Calculated properties

We ran DFT (r2SCAN) on Al₂Be₂CaP₄ (#164) and found that its density is 2.41 g/cm³, its energy above competing phases is 112 meV/atom and its cohesive energy is 4.08 eV/atom.